Computed values

Sr2NH in R-3m, +2.4% uniaxial strain along [11-20], other dimensions held by r²SCAN+D4 → calculated bandgap 2.12 eV